DFT results

1. (2×2) phase of fcc-site O on Ir(111) at 1/4 ML coverage, surface Ir atom (bonded to 9 Ir, and to F of the adsorbate; 1.2 Å below the adsorbate-free surface's top heavy atom; one of 2 alike) beside intact adsorbed MoF6, 0.98 nm⁻² coverage: RPBE ΔSCF on r2SCAN+rVV10 geometries (remark: its lab check passed, but had no case like this; partly dissociated, with a bond stretched by over 18%; a bond of the surface opens) Ir 4f7/2 binding energy (referenced to the Fermi level, calibrated to one measured line) 60.66 eV, Ir 4f7/2 chemical shift referenced to the substrate's own Ir 4f7/2 line -0.15 eV